* full-Heusler Co2FeGa: r2SCAN elastic-constant Debye temperature TD 507.2 K
* ordered Mg0.25Cd0.5Hg0.25Se [P3m1, #156]: r2SCAN elastic-constant Debye temperature TD 180.3 K